crystal; symmetry; case; functional; remark; result
SnPt5Si; No. 123; -; PBEsol; -; near-Fermi-level density of states (DOS, window half-width ≈ 0.2 eV) 0.146 states/eV per atom
TiC; P-6m2; -; PBEsol; -; "near-Fermi-level density of states (DOS, window half-width ≈ 0.2 eV) 0.210 states/eV per atom; mean Fermi velocity ⟨v_F⟩ 2.565 10⁵ m/s"
Sn2TaHfS8; -; 2D sheet, biaxially strained in plane by +0.75%; PBEsol; -; "near-Fermi-level density of states (DOS, window half-width ≈ 0.2 eV) 0.143 states/eV per atom; strain energy per atom 1.043 meV atom⁻¹; mean normal membrane stress (tension positive) 0.646 N/m"
TiHf2CN2; No. 156; +0.5% equibiaxial strain in (11-20); PBE; -; "near-Fermi-level density of states (DOS, window half-width ≈ 0.2 eV) 0.308 states/eV per atom; strain energy per atom 0.832 meV atom⁻¹; half-trace of the in-plane stress tensor (compression negative) 2.577 GPa"
ReWS3Te; No. 156; -; PBE+D3(BJ); -; "near-Fermi-level density of states (DOS, window half-width ≈ 0.2 eV) 0.446 states/eV per atom; spin polarization near the Fermi level 5.42 %; largest on-site spin moment 0.231 μ_B"
Nb2TaZrN4; No. 187; -; rev-vdW-DF2; -; near-Fermi-level density of states (DOS, window half-width ≈ 0.2 eV) 0.226 states/eV per atom
Ga2NP; No. 164; -; TPSS; -; "near-Fermi-level density of states (DOS, window half-width ≈ 0.2 eV) 0.332 states/eV per atom; mean Fermi velocity ⟨v_F⟩ 8.950 10⁵ m/s"
PdPt3; No. 65; -; PBEsol; -; near-Fermi-level density of states (DOS, window half-width ≈ 0.2 eV) 1.828 states/eV per atom
Hf2Zn; I4/mmm; -; PBE; -; "near-Fermi-level density of states (DOS, window half-width ≈ 0.2 eV) 0.737 states/eV per atom; mean Fermi velocity ⟨v_F⟩ 3.897 10⁵ m/s; polycrystalline shear modulus in the Voigt-Reuss-Hill approximation 56.00 GPa; isotropic Young's modulus in the Voigt–Reuss–Hill (VRH) scheme 143.7 GPa; elastic tensor component C11 177.3 GPa; elastic tensor component C12 60.83 GPa"
Cu2AgNi; No. 11; -3% equibiaxial strain in (010); PBEsol; doubtful; near-Fermi-level density of states (DOS, window half-width ≈ 0.2 eV) 0.436 states/eV per atom
NbHf3N4; No. 166; -3% equibiaxial strain in (0001); rSCAN; doubtful; near-Fermi-level density of states (DOS, window half-width ≈ 0.2 eV) 0.344 states/eV per atom
CaLaTi2O6; Fm-3m; -; BLYP; -; near-Fermi-level density of states (DOS, window half-width ≈ 0.2 eV) 0.269 states/eV per atom
SiSn; No. 51; +0.75% equibiaxial strain in (001); r²SCAN; doubtful; near-Fermi-level density of states (DOS, window half-width ≈ 0.2 eV) 0.034 states/eV per atom
Fe2STe; -; sheet, +4.8% uniaxial strain in its plane, at right angles to a shortest lattice vector; BLYP; -; near-Fermi-level density of states (DOS, window half-width ≈ 0.2 eV) 0.642 states/eV per atom
rock-salt InSe; Fm-3m; -; LDA; -; "near-Fermi-level density of states (DOS, window half-width ≈ 0.2 eV) 0.490 states/eV per atom; mean Fermi velocity ⟨v_F⟩ 8.649 10⁵ m/s"
VZr3C4; No. 221; constrained to the Zr3TaC4 lattice; LDA; -; "near-Fermi-level density of states (DOS, window half-width ≈ 0.2 eV) 0.355 states/eV per atom; largest on-site spin moment 0.000 μ_B"